Calculated properties

PBEsol gives CaPt(CN)₂ (space group No. 12) a formation energy of -0.31 eV per atom.